Simulation summary

| Crystal | System | Theory | Remark | Result |
|---|---|---|---|---|
| the reaction HCOOH* → CHOH* + O* on Mo(321) precovered with 3.6 N(CH3)2 per nm² | 1.11 nm² cell | rev-vdW-DF2 | this method missed its lab check on clean surfaces' barriers; any barrier to entering the layer is left out | transition-state energy referenced to the vapor-phase reactant -1.01 eV |
| RhCl(CO)2* dissociation to Rh(CO)2* + Cl* on the Al/Rh termination of RhAl(110), Cl-precovered at 5.9 nm⁻² | periodic surface cell of 1.01 square nanometres | r2SCAN+rVV10//rev-vdW-DF2 | the same calculation in rev-vdW-DF2 missed its lab check on clean surfaces' barriers; the saddle has no imaginary mode on a rigid slab | transition-state energy referenced to the vapor-phase reactant -2.24 eV |
| reaction Ni(tmeda)Cl2* → Ni(tmeda)Cl* + Cl* on Ni/Si-terminated NiSi(111) precovered with 3.9 I per nm² | 1.54 nm² cell, tmeda: tetramethylethylenediamine | RPBE//rev-vdW-DF2 | any barrier to entering the layer is left out; may be bound too weakly, as this method favours another spin | transition-state energy referenced to the vapor-phase reactant 0.71 eV |
| surface reaction TiF4_ads → TiF3_ads + F_ads on Ti5Si3(0001), Si/Ti termination | - | r2SCAN+rVV10//rev-vdW-DF2 | the same calculation in rev-vdW-DF2 missed its lab check; the saddle has no imaginary mode on a rigid slab; run without spin, with rev-vdW-DF2's change with spin added; the program warned about an electronic state | transition-state energy referenced to the vapor-phase reactant -2.76 eV |
| the reaction Rh(C2H4)2(Cp)* → Rh(C2H4)2* + (Cp)* on Rh(111) precovered with 7.6 CO per nm² | 1.57 nm² cell | optB88-vdW//rev-vdW-DF2 | the same calculation in rev-vdW-DF2 missed its lab check on clean surfaces' barriers; any barrier to entering the layer is left out; DFT didn't follow the whole path | transition-state energy referenced to the vapor-phase reactant -1.55 eV |
| Ru(acac)2(CO)2* → Ru(CH3C(O)CHC(CH2)O)(acac)(CO)2* + H* step on Ru(0001) with 3.8 NH per 100 Å² preadsorbed | 1.59 nm² cell, acac: acetylacetonate | optB88-vdW//rev-vdW-DF2 | the same calculation in rev-vdW-DF2 missed its lab check on clean surfaces' barriers; any barrier to entering the layer is left out | transition-state energy referenced to the vapor-phase reactant -2.04 eV |
| reaction Si2H6* → 2 SiH3* on Si-terminated IrSi(011) (axes b < a < c) precovered with 5.1 F per nm² | periodic surface cell of 1.57 square nanometres | optB88-vdW//rev-vdW-DF2 | the same calculation in rev-vdW-DF2 missed its lab check on clean surfaces' barriers; any barrier to entering the layer is left out; only an estimate, as no saddle converged; further bonds break past the saddle | transition-state energy referenced to the vapor-phase reactant -0.13 eV |
| reaction Ir(MeCp)(chd)* → Ir(MeCp)* + chd* on Ir(111) precovered with 1.2 (MeCp) per nm² | 1.61 nm² cell, chd: 1,3-cyclohexadiene | optB88-vdW//rev-vdW-DF2 | the same calculation in rev-vdW-DF2 missed its lab check on clean surfaces' barriers; the path may rise further; any barrier to entering the layer is left out; only an estimate, as no saddle converged | transition-state energy referenced to the vapor-phase reactant -0.04 eV |
| H loss from SiH2I2* to give SiHI2* and H* on the Si-terminated (10-12) facet of TaSi2 already carrying 9.2 Cl adatoms per nm² | periodic surface cell of 1.53 square nanometres | r2SCAN+rVV10//rev-vdW-DF2 | the same calculation in rev-vdW-DF2 missed its lab check on clean surfaces' barriers; the layer has a lower arrangement that the search missed; the surface itself rearranges; counts from the reactant's rearranged layer; the top may be too high, as its layer is in a higher form than the reactant's; may include a further rebuilding of the surface; the layer is metastable | transition-state energy referenced to the vapor-phase reactant 1.95 eV |
| Cl elimination from adsorbed CoCl2 to adsorbed CoCl on Si-terminated CoSi2(111) already carrying 9.0 Cl/nm² | periodic surface cell of 1.12 square nanometres | optB88-vdW//rev-vdW-DF2 | the same calculation in rev-vdW-DF2 missed its lab check on clean surfaces' barriers; the saddle has no imaginary mode on a rigid slab; the surface itself rearranges; the layer rearranges into a higher form than its reference, and a lower one may exist; may include a further rebuilding of the surface; any barrier to entering the layer is left out; the saddle is mainly another motion than the bond's breaking | transition-state energy referenced to the vapor-phase reactant -0.25 eV |
| Co(CH2CHCH2)(CO)3* → Co(CO)3* + CH2CHCH2* on the (100) face of CoSi, Co/Si-terminated, with 6.4 Cl nm⁻² preadsorbed | periodic surface cell of 1.56 square nanometres | RPBE//rev-vdW-DF2 | the surface itself rearranges; the layer rearranges into a higher form than its reference, and a lower one may exist; only an estimate, as no saddle converged | transition-state energy referenced to the vapor-phase reactant 3.96 eV; ETS(covered) − ETS(clean), both relative to the gas phase 3.04 eV |
| Co(CH2CHCH2)(CO)3* → Co(CO)3* + CH2CHCH2* on Co(0001) | - | optB88-vdW//rev-vdW-DF2 | the same calculation in rev-vdW-DF2 missed its lab check; it probably has a faster way to split | transition-state energy referenced to the vapor-phase reactant -2.20 eV |
| the reaction Si3H8* → SiH3SiH2SiH2* + H* on Si-terminated PtSi(011) (axes b < a < c) precovered with 5.1 F per nm² | 1.58 nm² cell | optB88-vdW//rev-vdW-DF2 | the same calculation in rev-vdW-DF2 missed its lab check on clean surfaces' barriers; any barrier to entering the layer is left out | transition-state energy referenced to the vapor-phase reactant -0.17 eV |
| decomposition of AlCl3* to AlCl2* + Cl* on Al/Sc-terminated Al3Sc(111) preloaded with 3.0 (Cp)/nm² | periodic surface cell of 2.03 square nanometres | RPBE//rev-vdW-DF2 | the saddle has no imaginary mode on a rigid slab; the surface itself rearranges; may include a further rebuilding of the surface | transition-state energy referenced to the vapor-phase reactant 0.44 eV |
| dissociation of adsorbed WBr5 into adsorbed WBr4 and Br on H-covered, Si-terminated tetragonal WSi2(112) (7.2 H nm⁻²) | periodic surface cell of 1.24 square nanometres | optB88-vdW//rev-vdW-DF2 | the same calculation in rev-vdW-DF2 missed its lab check on clean surfaces' barriers; the layer rearranges into a higher form than its reference, and a lower one may exist; any barrier to entering the layer is left out | transition-state energy referenced to the vapor-phase reactant -1.75 eV |
| dissociation of adsorbed Si2Cl6 into adsorbed SiCl2SiCl3 and adsorbed Cl on Ni-terminated δ-Ni2Si(100), axes ordered b < a < c, at a PF3 precoverage of 1.9 nm⁻² | periodic surface cell of 1.05 square nanometres | RPBE//rev-vdW-DF2 | any barrier to entering the layer is left out | transition-state energy referenced to the vapor-phase reactant 1.42 eV |
| reaction Cu(dmap)2* → Cu(CH3N(CH3)CH2C(CH3)O)(dmap)* + H* on Al-terminated θ-CuAl2(001) | dmap: 1-dimethylamino-2-propoxide | RPBE//rev-vdW-DF2 | the barrier may be too low, as DFT didn't follow the whole path; the barrier may be far too high, as the path may not begin at the reactant's lowest pose | transition-state energy referenced to the vapor-phase reactant -1.30 eV |
| the reaction AlI3* → AlI2* + I* on Al-terminated γ-TiAl(110) precovered with 8.8 Cl per nm² | 1.37 nm² cell | RPBE//rev-vdW-DF2 | the layer has a lower arrangement that the search missed; the surface itself rearranges; the layer rearranges into a higher form than its reference, and a lower one may exist; the search may have missed a lower arrangement of the layer; may include a further rebuilding of the surface; the layer is metastable; any barrier to entering the layer is left out | transition-state energy referenced to the vapor-phase reactant 0.34 eV |
| the reaction SiH3Cl* → SiH2Cl* + H* on Si-terminated NbSi2(10-12) precovered with 3.9 N(CH3)2 per nm² | 1.53 nm² cell | optB88-vdW//rev-vdW-DF2 | the same calculation in rev-vdW-DF2 missed its lab check on clean surfaces' barriers; the layer rearranges into a higher form than its reference, and a lower one may exist; any barrier to entering the layer is left out | transition-state energy referenced to the vapor-phase reactant -0.08 eV |